Lu2Sc3N5 [Immm], (010) surface, 6.9 Å film; PBE; VBM depth below vacuum: 3.38 eV
gallium aluminum oxide GaAlO$_3$ [R3m], (11$\bar{2}$0) slab, 9.2 Å film; PBEsol; VBM depth below vacuum: 6.81 eV
lithium silver chloride Li$_2$AgCl$_3$ [Immm], (010) slab, 7.9 Å film; HSE06; VBM depth below vacuum: 6.77 eV
AlTlPAs (11$\bar{2}$0) [P3m1], 4.1 Å film; HSE06+D3(BJ); VBM depth below vacuum: 5.92 eV
HInO$_2$ (100) [Pmn2$_1$], 8.2 Å film; HSE06@PBE; VBM depth below vacuum: 7.55 eV
gallium indium oxide GaInO$_3$ [R3c], (11$\bar{2}$0) slab, 7.9 Å film; WC; VBM depth below vacuum: 6.84 eV
In3AsSb2 [Imm2], (010) surface, 13.5 Å film; r2SCAN; VBM depth below vacuum: 4.81 eV
ordered InP$_{0.6}$As$_{0.4}$ (11$\bar{2}$0) [R3m], 8.4 Å film; PBEsol; VBM depth below vacuum: 5.10 eV